| formula | symmetry | system | theory | result |
|---|---|---|---|---|
| Ta2ZrN | P4/nmm | - | DFT-r2SCAN | maximum phonon energy 69 meV |
| ZnSrTeO5 | C2/c | electrons as charge carriers | HSE06 + SOC | Seebeck coefficient α for a doping density of 1e+18/cm³ at 600 K -456 μV K⁻¹; Seebeck coefficient α for a doping density of 1e+19/cm³ at 600 K -262 μV K⁻¹; Seebeck coefficient α for a doping density of 1e+20/cm³ at 600 K -100 μV K⁻¹ |